Simulation summary

* gaseous NOI, name: iodooxonitrogen: ωB97M-V//ωB97X-D3(BJ) N 2p contribution to the orbital occupied by the extra electron in the fragmented anion 62 %, O 2p contribution to the orbital occupied by the extra electron in the fragmented anion 37 %, RMS orbital radius r_rms of the additional electron in the fragmented negative ion 1.1 Å
* gaseous NFCl2, name: dichlorofluoroamine: ωB97M-V//ωB97X-D3(BJ) N 2p contribution to the orbital occupied by the extra electron in the fragmented anion 73 %, Cl 3p contribution to the orbital occupied by the extra electron in the fragmented anion 15 %, F 2p contribution to the orbital occupied by the extra electron in the fragmented anion 10 %, RMS orbital radius r_rms of the additional electron in the fragmented negative ion 1.2 Å